Within PBEsol, CsKO2Cl (Cm) (remark: without LO-TO splitting) is found to have an ω_max(Γ) of 1185 cm^-1.